Computed values

PBEsol on r²SCAN geometries gives interstitially incorporated Mo in amorphous Si2N2O (q = +1 e, averaged over the simulation cells) (remark: not checked against measurements; a learned potential made the glass; the guest binds to a flaw of the glass in some cells; an electronic state is unsure) an energy barrier to migrate 10 Å from the most stable site of 3.19 eV.

HSE06-D3(BJ)//r²SCAN+rVV10 predicts that the reaction O-H* + SiHCl3 → O-SiHCl2* + HCl (first ligand exchange) on OH-functionalized amorphous InGaZnO4 (6.9 groups/nm²) (lateral cell size 1.16 nm²) (remark: one patch of a glass that a learned potential made) has an E_LUMO of the reacted slab vs. vacuum (any gas-phase product removed) of -3.82 eV.

PBEsol on HSE06 geometries predicts that a substitutional As dopant adjacent to the F interstitial in diamond cubic Si (charge +1, spin 1/2, about Cs symmetry, nucleus: Si with 4 Si at 2.35 to 2.36 Å, 4.4 Å from the atom with the most spin) (remark: this charge is never the stable one; probably depends on the cell's size; the isotropic part lacks core polarization) has an isotropic ²⁹Si hyperfine parameter A_iso of -28.6 MHz and a b(²⁹Si) (A∥ = a + 2b) of -0.10 MHz.

transition-state theory on rev-vdW-DF2//r²SCAN+rVV10 gives the reaction O-H* + Ru(EtCp)2 → O-Ru(EtCp)* + EtCpH (Ru(EtCp)2 = bis(ethylcyclopentadienyl)ruthenium) at a full inhibitor layer of hexamethyldisilazane (bound by SiMe3(NHSiMe3) + H* → SiC3H9* + SiC3H11N; 0.7 per nm²) on SiOCH model surface of methylated a-SiO2 (2.8 Si-CH3/nm², 1.4 OH/nm²) (in-plane cell area 1.45 nm², pressure of the gas 10 Pa) (remark: not checked against measurements; one patch of a glass that a learned potential made; the slab may have a lower form; with estimated vibrations) a log10 of the net rate per site in s⁻¹ at 150 °C, ignoring competing reactions of -25.8, a log10 of the net rate per site in s⁻¹ at 250 °C, ignoring competing reactions of -20.0 and a log10 of the net rate per site in s⁻¹ at 350 °C, ignoring competing reactions of -16.2.

HSE06 (partly with r²SCAN force constants) + T-matrix and Boltzmann transport predicts that Pt substituting for Si in 4H-SiC in P6_3mc (4H, hexagonal silicon site, +2 charge state, defect density 1e20 cm⁻³, electron-phonon scattering neglected, relaxation time approximation at 300 K) (remark: the same calculation in r2SCAN missed its lab check on dopants that give free carriers; the defect's scattering is probably a little low; from a small supercell, whose images affect the defect strongly) has a frequency up to which the spectral thermal conductivity integrates to 50% of κ_lat of 6.1 THz and a phonon mean free path at 50% cumulative thermal conductivity of 98 nm.

r²SCAN+rVV10 predicts that a slab model of the monoclinic Hf0.5Zr0.5O2 (110) surface (P21/c, free-standing, 8 cation layers) (Hf and Zr ordered in alternating planes, 1 × (O → 2 F) per face per 38 Å² surface cell) (remark: not checked against measurements) has a cation Bader charge averaged over cation layer 7 (layer 1 at the face with the higher vacuum level) of 2.68 e and a cation Bader charge averaged over cation layer 8 (layer 1 at the face with the higher vacuum level) of 2.66 e.

rev-vdW-DF2 gives MoO2I2/Mo(321) a shortest bond from adsorbate Mo to surface Mo of 2.59 Å, a d_min(I–Mo), adsorbate I to surface Mo of 2.82 Å, a d_min(O–Mo), adsorbate O to surface Mo of 1.98 Å, a longest Mo–I bond in the adsorbed species of 3.11 Å and a longest Mo–O bond in the adsorbed species of 2.12 Å.

a collision-limit estimate on ωB97M(2)//PBE0-D3(BJ) with Lindemann falloff gives the gas-phase reaction Ru(CH3)Cp(CO)2 → Ru(CH3)Cp(CO) + CO (remark: not checked against measurements) a common logarithm of an upper bound to k in s⁻¹ at 300 °C, N2 bath gas at 100 Pa of -0.7.

PBEsol on r²SCAN geometries gives an extra Mg atom in hydrogenated amorphous silicon nitride (SiN:H) with 20% H (charge 0, mean over cells) (remark: not checked against measurements; the glass is a bond-switching model; the guest binds to a flaw of the glass in some cells; a lower path may be missing) an energy barrier to migrate 10 Å from the most stable site of 2.76 eV.

r2SCAN meta-GGA predicts that an O atom (bonded to 4 Ga; 3.42 Å from the defect) at interstitial H (charge -1; as a hydroxyl; nearest metals Ga at 2.4 Å, Ga at 2.7 Å, Ga at 2.8 Å, Ga at 2.9 Å and Ga at 3.1 Å) in amorphous Ga2O3 (a-Ga2O3) (remark: such values missed their lab check; a learned potential made the glass; metals trap two of the electrons, and in HSE06 such forms are almost never as stable as charge +1) has a C_Q (e²qQ/h) of ¹⁷O of -4.37 MHz and an EFG asymmetry parameter η of 0.32.

ωB97X-D3(BJ) predicts that gaseous In(SiMe3)Cl2⁺ (doublet, cation of: dichloro(trimethylsilyl)indium) has a net Hirshfeld charge on the In atom of 0.67 e, a Hirshfeld charge on the trimethylsilyl ligand of 0.59 e, a net charge on each Cl atom from Hirshfeld population analysis of -0.13 e, an In Hirshfeld spin population of 0.29, a Hirshfeld spin population on the trimethylsilyl ligand of 0.45 and an unpaired spin population on each chlorine from Hirshfeld analysis of 0.13.

r²SCAN + Boltzmann transport with a constant mean free path gives WCoP in Pnma (r2SCAN structure, axes b < a < c) (remark: this method missed its lab check; the mean Hall coefficient's sign depends on the scattering that is assumed; the bands' parts of the mean Hall coefficient nearly cancel, so unequal scattering could change even its sign; so anisotropic that a polycrystal's value can lie far from the mean) an ordinary Hall effect (OHE) coefficient in a weak a-axis magnetic field at 295 K (negative for electrons) of 1.39 ×10⁻¹⁰ m³/C, an ordinary RH (B ∥ b, B → 0, 295 K) of -4.54 ×10⁻¹⁰ m³/C, a 295 K low-field ordinary Hall coefficient (B along c, electrons negative, holes positive) of -0.926 ×10⁻¹⁰ m³/C and an ordinary Hall coefficient R0 in the weak-field limit at 295 K, averaged over directions (negative for electron-like carriers) of -1.36 ×10⁻¹⁰ m³/C.